Calculated properties

r²SCAN run on GdCuS2 (11-1) (No. 14) finished: γ_surf = 0.59 J m⁻²
PBEsol run on Mg2ScCr3S8 (No. 166), temperature: 300 finished: τ_4ph⁻¹/τ_tot⁻¹ of heat-carrying modes (300 K, BTE, PBEsol) = 7.9 %, mean free path at which the normalised cumulative κph reaches 0.5 at 300 K in PBEsol BTE calculations = 128.4 nm
r2SCAN+rVV10 run on NaCd2 (P6/mmm) finished: G-modulus = 18 GPa, E-modulus = 45 GPa
r²SCAN run on Ti6C2O (No. 12) finished: bulk elastic modulus = 174 GPa